First-principles data

## Ti₃NbAl₂(112̄0) surface [P3̄m1, #164], sites: 1
RPA, on RPBE's structures results
ΔE_Cl* (RPA): -2.73 eV
OH adsorption energy (RPA): -2.45 eV
RPA adsorption energy of Cl relative to that of OH: -0.28 eV

## TiNb5C6 [C2/m], (111) surface, sites: 1
RPA, on RPBE's structures results
ΔE_Cl* (RPA): -1.99 eV